DFT results

diamond cubic Si (Fd-3m), Sc on Si's site, net spin 0 μB at charge +1 and 1 μB at charge 0, in a metastable form at charge +1 by HSE (remark: a lower electronic state was found; one charge would lose its carrier to a band; such values missed their lab check) => lattice relaxation energy in charge state +1, starting from the relaxed structure of charge state 0 0.19 eV, lattice relaxation energy in charge state 0, starting from the relaxed structure of charge state +1 0.23 eV
GaN, (V_N + H_i) complex, overall spin moment 0 μB when the defect charge is +2, 1 μB when it is +1 by HSE (remark: one charge is never the lowest (negative U); such values missed their lab check) => lattice relaxation energy in charge state +2, starting from the relaxed structure of charge state +1 1.27 eV
alpha-Al2O3, Br_O center, overall spin moment 0 μB when the defect charge is +1, 1 μB when it is 0 by DD-r²SCAN (remark: one charge is never the lowest (negative U); from an extrapolated curve; such values missed their lab check) => lattice relaxation energy in charge state 0, starting from the relaxed structure of charge state +1 2.93 eV
monoclinic Ga2O3, N_O center, O site, CN = 3 (Ga), d_avg = 1.87 Å, M = 0 μB (q = +1), 1 μB (q = 0) by DD-r²SCAN (remark: a lower electronic state was found; from an extrapolated curve; such values missed their lab check) => lattice relaxation energy in charge state 0, starting from the relaxed structure of charge state +1 4.44 eV, Huang-Rhys parameter for charge state 0, from the relaxed geometry of charge state +1 120
monoclinic HfO2, (C_O + H_i) complex, O site, CN = 4 (Hf), d_avg = 2.20 Å, M = 1 μB (q = -2), 0 μB (q = -3) by HSE (remark: one charge is never the lowest (negative U); the pair isn't bound at some charges; such values missed their lab check) => lattice relaxation energy in charge state -2, starting from the relaxed structure of charge state -3 0.96 eV, Huang-Rhys parameter for charge state -2, from the relaxed geometry of charge state -3 26, effective mode energy in charge state -2, one-dimensional -2/-3 configuration coordinate 30 meV, lattice relaxation energy in charge state -3, starting from the relaxed structure of charge state -2 0.98 eV, Huang-Rhys parameter for charge state -3, from the relaxed geometry of charge state -2 26, effective mode energy in charge state -3, one-dimensional -2/-3 configuration coordinate 31 meV
monoclinic ZrO2 (P21/c, No. 14), Ru_Zr center, overall spin moment 2 μB when the defect charge is +2, 3 μB when it is +1 by r²SCAN (remark: the spin is unsure; a lower electronic state was found; from an extrapolated curve; such values missed their lab check) => lattice relaxation energy in charge state +2, starting from the relaxed structure of charge state +1 1.10 eV, Huang-Rhys parameter for charge state +2, from the relaxed geometry of charge state +1 30
beta-Si3N4 (P63/m), Ge on N's site, on the N site with 3 Si neighbours at a mean 1.73 Å, net spin 1 μB at charge 0 and 0 μB at charge -1, in a metastable form at charge -1 by DD-r²SCAN (remark: one charge is never the lowest (negative U); such values missed their lab check) => lattice relaxation energy in charge state 0, starting from the relaxed structure of charge state -1 0.74 eV, Huang-Rhys parameter for charge state 0, from the relaxed geometry of charge state -1 8.9, effective mode energy in charge state 0, one-dimensional 0/-1 configuration coordinate 72 meV, lattice relaxation energy in charge state -1, starting from the relaxed structure of charge state 0 0.75 eV, Huang-Rhys parameter for charge state -1, from the relaxed geometry of charge state 0 8.9, effective mode energy in charge state -1, one-dimensional 0/-1 configuration coordinate 73 meV
4H-SiC, Pt_Si center, Si(h) site, total magnetization 0 μ_B (q = +2) and 1 μ_B (q = +1) by HISS (remark: such values missed their lab check) => lattice relaxation energy in charge state +2, starting from the relaxed structure of charge state +1 0.31 eV, Huang-Rhys parameter for charge state +2, from the relaxed geometry of charge state +1 5.0, effective mode energy in charge state +2, one-dimensional +2/+1 configuration coordinate 53 meV, lattice relaxation energy in charge state +1, starting from the relaxed structure of charge state +2 0.33 eV, Huang-Rhys parameter for charge state +1, from the relaxed geometry of charge state +2 5.1, effective mode energy in charge state +1, one-dimensional +2/+1 configuration coordinate 56 meV
quartz (SiO2) (P3221, No. 154), Ir_Si center, overall spin moment 2 μB when the defect charge is -3, 1 μB when it is -4 by HISS (remark: the spin is unsure; an unsure charge correction; such values missed their lab check) => lattice relaxation energy in charge state -3, starting from the relaxed structure of charge state -4 1.04 eV, Huang-Rhys parameter for charge state -3, from the relaxed geometry of charge state -4 25, effective mode energy in charge state -3, one-dimensional -3/-4 configuration coordinate 31 meV, lattice relaxation energy in charge state -4, starting from the relaxed structure of charge state -3 1.07 eV, Huang-Rhys parameter for charge state -4, from the relaxed geometry of charge state -3 27, effective mode energy in charge state -4, one-dimensional -3/-4 configuration coordinate 31 meV
InGaZnO4 (P2/m, No. 10), Ir_Ga center, cation-ordered structure, total magnetic moment 1 μB for q = +1 and 2 μB for q = 0 by DD-r²SCAN (remark: a lower electronic state was found; such values missed their lab check) => lattice relaxation energy in charge state +1, starting from the relaxed structure of charge state 0 1.23 eV, Huang-Rhys parameter for charge state +1, from the relaxed geometry of charge state 0 26, effective mode energy in charge state +1, one-dimensional +1/0 configuration coordinate 45 meV, lattice relaxation energy in charge state 0, starting from the relaxed structure of charge state +1 1.24 eV, Huang-Rhys parameter for charge state 0, from the relaxed geometry of charge state +1 31, effective mode energy in charge state 0, one-dimensional +1/0 configuration coordinate 36 meV
diamond-cubic Ge (Fd-3m), N on Ge's site next to a vacancy of Ge, net spin 1 μB at charge 0 and 0 μB at charge -1 by HISS (remark: the spin is unsure; a lower electronic state was found; such values missed their lab check) => lattice relaxation energy in charge state 0, starting from the relaxed structure of charge state -1 0.21 eV, Huang-Rhys parameter for charge state 0, from the relaxed geometry of charge state -1 18, effective mode energy in charge state 0, one-dimensional 0/-1 configuration coordinate 12 meV, lattice relaxation energy in charge state -1, starting from the relaxed structure of charge state 0 0.26 eV, Huang-Rhys parameter for charge state -1, from the relaxed geometry of charge state 0 18, effective mode energy in charge state -1, one-dimensional 0/-1 configuration coordinate 14 meV
GaAs, vanadium replacing gallium, overall spin moment 2 μB when the defect charge is 0, 3 μB when it is -1 by HSE (remark: such values missed their lab check) => lattice relaxation energy in charge state 0, starting from the relaxed structure of charge state -1 0.18 eV, Huang-Rhys parameter for charge state 0, from the relaxed geometry of charge state -1 13, effective mode energy in charge state 0, one-dimensional 0/-1 configuration coordinate 13 meV, lattice relaxation energy in charge state -1, starting from the relaxed structure of charge state 0 0.16 eV, Huang-Rhys parameter for charge state -1, from the relaxed geometry of charge state 0 12, effective mode energy in charge state -1, one-dimensional 0/-1 configuration coordinate 13 meV